Calculated properties

(001)-oriented lead dioxide surface (C2/m), slab thickness = 8.4 Å by HISS → electron affinity χ 7.46 eV
SrY2Te4 (Cmcm), (110) surface, 8.3 Å film by EV93 → electron affinity χ 3.14 eV
Th2S2SeH2, tellurium substituting for selenium in a sheet, 1/4 substitution by r2SCAN meta-GGA → electron affinity χ 4.28 eV
(010)-oriented double perovskite LiLa2SbO6 surface, slab thickness = 5.7 Å by optPBE-vdW → electron affinity χ 3.21 eV
MgCdTe2 (Pmc21), (110) surface, 7.9 Å film by BLYP+D3(BJ) → electron affinity χ 3.23 eV
(100)-oriented Y2Ge3N4O3 surface (P-42_1m), slab thickness = 3.9 Å by r2SCAN+D3(BJ) → electron affinity χ 2.79 eV
(11-20)-oriented CdInAsS surface (R3m), slab thickness = 8.5 Å by r2SCAN+SOC → electron affinity χ 4.00 eV
(100)-oriented AgSbS surface (Pnma), slab thickness = 6.2 Å by mBEEF → electron affinity χ 4.38 eV
(010)-oriented Ra2PdO3 surface (Immm), slab thickness = 8.2 Å by r2SCAN+D3(BJ)-ATM → electron affinity χ 2.37 eV
(010)-oriented gallium tantalate surface (Pbcn), slab thickness = 17.4 Å by HSE06 hybrid DFT → electron affinity χ 3.38 eV
(110)-oriented RbNa2Bi surface (Fm-3m), slab thickness = 16.9 Å by HISS → electron affinity χ 2.49 eV
NiBi2F8, Hf substituting for Bi in a sheet, 1 in 6 by HSE06 hybrid DFT (remark: not the ground state) → electron affinity χ 3.74 eV
(010)-oriented BaCa3Ge2 surface (Pmc2_1), slab thickness = 9.0 Å by GGA-PBEsol → electron affinity χ 2.60 eV
(001)-oriented rock-salt strontium sulfide surface (Fm-3m), slab thickness = 14.9 Å by DFT-LDA → electron affinity χ 2.48 eV
(100)-oriented Ga5P2Sb3 surface (Imm2), slab thickness = 6.2 Å by r2SCAN meta-GGA → electron affinity χ 4.75 eV
(001)-oriented orthorhombic bismuth ferrite surface, slab thickness = 5.4 Å by r2SCAN meta-GGA (remark: not the ground state) → electron affinity χ 3.54 eV